Computed values

compound & space group & case & method & remark & result \\
\hline
ZrO2 & Pca21 & Cr on Zr's site & DD-RSH-CAM & this method missed its lab check on levels & emission width at 300 K (hole capture at charge -2) 0.79 eV \\
HfO2 & Pca21 & Sr on Hf's site & DD-RSH-CAM & - & emission width at 300 K (electron capture at charge -1) 0.84 eV \\
zinc-blende BP & F-43m & interstitial Ni & DD-RSH-CAM & a lower state may be missing; this method missed its lab check on levels & emission width at 300 K (hole capture at charge 0) 0.23 eV \\
zircon-type hafnium silicate & - & Nb atom occupying a Hf lattice site & DD-RSH-CAM & this method missed its lab check on levels & emission width at 300 K (hole capture at charge 0) 0.74 eV \\
Si2ON2 & Cmc21 & Ti on Si's site & DD-RSH-CAM & this method missed its lab check on levels & emission width at 300 K (hole capture at charge -1) 0.81 eV \\
ferroelectric lithium niobate & R3c & Cr interstitial & HSE06 & a lower state may be missing; the guest may have taken a host atom's site; this method missed its lab check on levels & emission width at 300 K (electron capture at charge +4) 0.73 eV \\
ZB indium arsenide & - & Cr atom occupying an In lattice site & DD-RSH-CAM & this method missed its lab check on levels & emission width at 300 K (hole capture at charge -1) 0.19 eV \\
beta-silicon carbide & - & Ba atom occupying a Si lattice site & DD-RSH-CAM & - & emission width at 300 K (hole capture at charge 0) 0.46 eV \\
cubic Y2O3 & Ia-3 & W on Y's site, on the 8a site with 6 O neighbours at a mean 2.28 Å & HSE06 & - & emission width at 300 K (electron capture at charge +3) 0.75 eV \\
InAl7N8 & Cm & Ag on Al's site, an ordered alloy, on the 2a site with 4 N neighbours at a mean 1.91 Å & HSE06 & - & emission width at 300 K (electron capture at charge -1) 0.53 eV \\
magnesium oxide & Fm-3m & Zn atom occupying a Mg lattice site & DD-RSH-CAM & - & emission width at 300 K (electron capture at charge +1) 0.77 eV \\
ordered Hf$_{0.5}$Zr$_{0.5}$O$_{2}$ & P-1 & N atom occupying an O lattice site, ordered alloy, 2i site coordinated by 1 Hf, 2 Zr and 1 O, mean distance 2.20 Å & HSE06 & a charge may not be stable; not checked against measurements & emission width at 300 K (electron capture at charge 0) 0.67 eV \\
2H-molybdenum disulfide & P6$_{3}$/mmc & Bi atom occupying a S lattice site & HSE06 & not checked against measurements & emission width at 300 K (electron capture at charge 0) 0.17 eV \\
Al$_{7}$BN$_{8}$ & Cm & Hf atom occupying an Al lattice site, ordered-alloy cell, site 4b, N coordination number 4, mean interatomic distance to these N atoms 1.90 Å & HSE06 & a lower state may be missing; this method missed its lab check on levels & emission width at 300 K (hole capture at charge 0) 0.72 eV \\
YAG garnet & - & Si atom occupying an Y lattice site & DD-RSH-CAM & a charge may not be stable; this method missed its lab check on levels & emission width at 300 K (hole capture at charge 0) 1.02 eV \\
h-boron nitride & P6$_{3}$/mmc & P atom occupying a N lattice site & HSE06 & - & emission width at 300 K (hole capture at charge -1) 0.57 eV \\